DFT results

Compound & Symmetry & System & Theory & Remark & Result \\
\hline
Ga4Te2SeS & - & sheet & DFT-PBEsol & - & IP 5.48 eV \\
Ba-Zn-Al compound Ba₂Zn₂Al & C2/m & Mg incorporated on the Zn sublattice (9-fold site), 1 in 12 & DFT-HSE06 & doubtful: it relaxed to a cell whose proportions differ from the given one's by over 8% & density of electronic states g(E) within roughly 0.4 eV on either side of the Fermi level 0.697 states/eV per atom \\
SrCa5Se6 & C2/m & Cl substituting for Se (site 1 of 2), 1 in 18 & r2SCAN+rVV10 & doubtful & substitutional energy 0.54 eV \\
FrAgSnCl₅F & P1 & - & DFT-HSE06 & - & ρ 3.607 g/cm3; average nearest-neighbor distance 2.426 Å; lattice parameter a 6.629 Å; b-axis lattice constant 6.784 Å; c lattice constant 7.511 Å; mean shortest distance from F to any other atom 1.974 Å \\
Co2Ga2Ge & P-3m1 & (10-10) surface, 6.8 Å film & HISS+SOC & doubtful: the cells may be in different spin or electronic states, so their differences needn't come from the stated change & work function φ 4.71 eV \\
CdSnPSb & Cc & - & DFT-PBEsol & - & formation energy from the elements -0.03 eV atom⁻¹ \\
vanadium molybdenum germanide VMo₄Ge₃ & I4/mcm & (1 0 1) slab, 10.9 Å film & vdW-DF3-opt1 & doubtful: it includes the strain energy of another functional's geometry & surface formation energy 2.11 J/m2 \\
PbB₂Se₄(1 0 0) surface & I422 & 7.4 Å film & DFT-r2SCAN & - & surface formation energy 0.22 J/m2 \\
francium sodium phosphide FrNa₂P & Pmmn & (1 0 0) slab, 7.4 Å film & r2SCAN+D4 & - & IP 2.65 eV \\
La3ScO & Pm-3m & neutral H interstitial, 35-atom cell & DFT-PBEsol & - & density of electronic states g(E) within roughly 0.4 eV on either side of the Fermi level 0.957 states/eV per atom \\
Mo-Au compound MoAu₅ & Amm2 & - & WC & - & density of electronic states g(E) within roughly 0.4 eV on either side of the Fermi level 0.624 states/eV per atom; spin polarization ratio near the Fermi energy 11.97 %; largest atomic spin magnetic moment 0.789 μB \\
LaYO2Te & I4mm & Sb substituting for Te, 1 in 5 & DFT (LDA) & doubtful: differences from other cells or methods may come from unequal k-meshes, smearings or other settings & largest atomic spin magnetic moment 0.000 μB \\
CsBC4N4 & I41/a & - & HSEsol & - & calculated widest DOS gap near the Fermi level EF 7.890 eV; calculated HOMO-LUMO gap 7.890 eV \\
Mg₂Cd₂SeTe₃ & C2 & neutral vacancy on the Te sublattice (site 1 of 3), 32-atom cell, from the pure elements & DFT-PBEsol & - & E_f 2.84 eV \\
Cr-Ir compound CrIr₅ & Cmmm & - & DFT-PBEsol & - & lattice parameter a 3.791 Å; b-axis lattice constant 11.36 Å; c lattice constant 3.798 Å; ρ 20.57 g/cm3; average nearest-neighbor distance 2.647 Å; shortest interatomic distance 2.640 Å \\
barium yttrium molybdenum oxide Ba₃Y₂MoO₉ & P3̄m1 & - & DD-r2SCANH & - & calculated widest DOS gap near the Fermi level EF 3.921 eV; calculated HOMO-LUMO gap 3.921 eV \\